Computed values

Mn2GaC MAX phase (space group P63/mmc, No. 194)
functional: MS1
net magnetization: 1.19 Bohr magnetons per atom

EuAg2Zn2 intermetallic (space group I4/mmm, No. 139), on the lattice of CaAg2Zn2
functional: HSE
net magnetization: 1.51 Bohr magnetons per atom

Y2Mn2CoCuGe4 (space group C222)
functional: GGA-PBEsol
net magnetization: 0.60 Bohr magnetons per atom

tetragonal MnN, +2.4% biaxial strain in the (001) plane
functional: SCAN
net magnetization: 0.00 Bohr magnetons per atom

VRuPtAu intermetallic (space group Pmmm, No. 47)
functional: r2SCAN+D3(BJ)-ATM
remark: doubtful
net magnetization: 0.08 Bohr magnetons per atom

Nb2Co3Ni3 intermetallic (space group C222, No. 21)
functional: MS0
net magnetization: 0.38 Bohr magnetons per atom

gadolinium rubidium oxide GdRbO2 (space group R-3m, No. 166)
functional: HSE
net magnetization: 1.75 Bohr magnetons per atom

Nb1 Re1 Se2 Te2 (space group P3m1, No. 156)
functional: HSE
net magnetization: 0.27 Bohr magnetons per atom